| formula | space group | system | observed | functional | remark | net magnetization [μB/atom] |
|---|---|---|---|---|---|---|
| CdMn4Se4Te | Cm | - | - | PBEsol | not the ground state | 1.98 |
| NiCu | I41/amd | on the lattice of AuCu | - | LDA | - | 0.20 |
| Ba2ErPO6 | Fm-3m | +1.6% uniaxial strain along [110] | - | r2SCAN | - | 0.30 |
| L12 Ni3Ga | - | - | Ni3Ga (Pm-3m): saturation moment per atom 0.029 μB (doped with 0.1 at.% Fe; printed per Fe atom, magnetization) | LDA | - | 0.17 |